First-principles data

zirconium palladium germanide (Zr2Pd9Ge) (P4/mmm), Ti dopant on a Zr site (Ti(Zr)), substituted fraction x = 1/4; TM; density of states within about 0.4 eV of the Fermi level: 0.265 states/eV per atom
strontium nickel germanide (SrNiGe2) (P2/m), neutral Ni self-interstitial (Ni(i)), 32-atom cell, chemical potentials of the pure elements; DFT-r2SCAN; formation energy: 1.09 eV
intermetallic Ti7Bi (I4/mmm), neutral Ti vacancy defect (Vac(Ti)) (next to 2 Bi and 10 Ti), 32-atom supercell, Bi-rich conditions; r2SCAN+SOC (remark: doubtful: it includes the strain energy of another functional's geometry); formation energy: 1.80 eV
magnesium telluride (MgTe) (R-3m), 2D sheet, 2 ML; HSE06+BSE; binding energy of the lowest direct exciton: 0.498 eV; energy of the lowest bright exciton: 3.067 eV
ZrTiSnS6 (P3m1), neutral Ti vacancy, 36-atom cell; BEEF-vdW (remark: doubtful: the moment doesn't fit the electron count, so bands are partly filled on this k-mesh); net spin moment of the cell: 0.667 μB; largest spin moment on one atom: 0.092 μB
barium tantalum nitride (Ba2TaN3) (C2/c), C dopant on a N site (C(N)) (site 1 of 4), substituted fraction x = 1/12; DFT-PBEsol; calculated widest gap near the Fermi level: 1.448 eV; calculated gap between filled and empty levels: 0.026 eV
intermetallic Ba6IrPt (R-3); DFT-PBEsol; density of states within about 0.2 eV of the Fermi level: 0.938 states/eV per atom; shear modulus (Hill average): 9.48 GPa; Young's modulus (Hill average): 23.84 GPa; elastic constant C11: 26.96 GPa; elastic constant C12: 7.93 GPa; elastic constant C13: 11.19 GPa
Cu2Ga6AsP3Te4 (Fmm2); DFT-HSE06; calculated band gap: 1.13 eV
titanium aluminum nitride (TiAl3N4) (I4/mmm), neutral Al vacancy defect (Vac(Al)) (site 1 of 2), calculated in a cell of 40 atoms; DFT-r2SCAN; density of states within about 0.4 eV of the Fermi level: 0.214 states/eV per atom
Pb6S2TeSe3 (C2); BEEF-vdW (remark: doubtful: it includes the strain energy of another functional's geometry); energy of mixing from Pb3SSe2 and Pb3STe2 in the C2/m structure: 5.891 meV/atom
Ti2NbZn3 (P4/mmm); r2SCAN+D3(BJ); formation energy: -0.20 eV per atom
intermetallic MgZr4Cu (P4/mmm), (101) face, d_slab = 12.1 Å; TM; work function: 3.35 eV
NaIBr2 (P63/mmc), Te dopant on a Br site (Te(Br)), substituted fraction x = 1/16; DFT-PBEsol; net spin moment of the cell: 1 μB; largest spin moment on one atom: 0.297 μB
Sc6Al2PO11 (P1), closely spaced impurity pair; HSEsol; calculated widest gap near the Fermi level: 3.008 eV; calculated gap between filled and empty levels: 3.008 eV
rhodium oxide (Rh2O3) (Pbcn), (100) face, d_slab = 7.2 Å; r2SCAN+SOC; electron affinity: 4.01 eV
ordered TiTa0.5Nb0.5O4 (Cm), Cl dopant on an O site (Cl(O)) (site 1 of 8), substituted fraction x = 1/32; MACE-MPA-0 (machine-learned potential); substitution energy: 2.86 eV
YSeS (P1); r2SCAN+D3(BJ)-ATM; calculated band gap: 1.99 eV
potassium calcium arsenide (KCaAs) (P4/nmm); DFT (LDA); calculated band gap: 1.22 eV
Ru3CuAl6 (Amm2), (010) surface, 4.3 Å film; DFT-HSE06; work function: 4.63 eV
intermetallic Ti5Ni7 (P-3m1); PET-OMat-S (machine-learned potential); bulk modulus: 165 GPa
Ge8Si5C3 (Cm), neutral antisite Ge on the C sublattice (Ge(C)) (site 1 of 3), calculated in a cell of 48 atoms; DFT-r2SCAN; density of states within about 0.4 eV of the Fermi level: 0.082 states/eV per atom
Ca3IrAl3Si2 (P-62m), (10-10) surface, 17.8 Å film; DFT-r2SCAN; calculated band gap: 0.00 eV
2H-ScCuO2 (P63/mmc), Ga substituting for Cu, 1 in 8; DD-r2SCANH; calculated widest gap near the Fermi level: 2.125 eV; calculated gap between filled and empty levels: 2.125 eV; vs expt.: undoped ScCuO2 (phase not stated): optical gap 3.3 eV
tantalum selenide (TaSe4) (C2/c), neutral antisite Se on the Ta sublattice (Se(Ta)), calculated in a cell of 30 atoms; DFT (LDA); density of states within about 0.4 eV of the Fermi level: 0.280 states/eV per atom